DFT results

Formula & Symmetry & Case & Theory & Remark & Result \\
\hline
BaSrCuGa & R3m & - & PBEsol & - & bulk modulus B 17 GPa \\
GaSb$_3$Se$_4$Te$_2$ & R3m & +0.8% biaxial strain in the (0001) plane & rVV10 & - & cell volume per atom 28.8 Å^3/atom \\
LaIr$_2$Ga$_2$ & I4/mmm & - & vdW-DF & without LO-TO splitting & maximum zone-center phonon frequency (no LO-TO splitting) 235 cm^-1 \\
Sn$_3$Si$_6$C & Imm2 & - & PBEsol & - & lowest optical phonon frequency at Γ (imaginary shown as negative) 52.90 cm^-1 \\